Compound  Space group  System  Theory  Remark  Conduction-band effective mass [m_e]  experimental value
CdSeMoO6  -  sheet, -1.5% biaxial strain in its plane  DFT-PBEsol  -  1.64  -
ScAgO2  R3m  -  mBJ  -  0.63  -
CaMgCd2Cl8  P2/m  +2.25% shear strain between [010] and [100]  PBE+D3(BJ)  -  0.47  -
InKP<sub>2</sub>S<sub>7</sub>  C2  +3% (010) biaxial strain  DFT-PBEsol  -  1.20  -
MnSe<sub>2</sub>O<sub>6</sub>  P2<sub>1</sub>/c  [001] axis strained uniaxially by -1.5%  DFT-PBEsol  -  1.70  -
As2Se3  C2/m  +2% uniaxial strain along [001], other dimensions held  DFT (LDA)  -  0.21  unstrained As2Se3 (phase not stated): electron mass 0.36 m_e
CdPbSSe  P3m1  [11-20] axis strained uniaxially by +1%  SCAN  doubtful  0.28  -
AlB<sub>5</sub>P<sub>6</sub>  Cm  [100] axis strained uniaxially by +0.8%  GFN1-xTB (tight binding)  doubtful  0.16  -
GaInSc<sub>2</sub>Se<sub>6</sub>  R3  -  DFT-PBE  -  0.43  -
TiGeO4  F-43m  on the lattice of SiGeO4  LAK  -  0.68  -
Ga<sub>2</sub>PAs  Pm  -  DFT (LDA)  -  0.08  -
In<sub>2</sub>CuAuO<sub>4</sub>  C2/m  [100] axis strained uniaxially by -1.6%  vdW-DF  -  0.54  -